Simulation summary

Calculations on an ordered substitutional alloy with Al occupying 1/16 of the Cu sites in Cu (space group No. 225) (neutral Cu15Al cell of symmetry Im-3m) with GGA-PBEsol yield an average lattice constant a (per host unit cell) of 3.581 angstrom.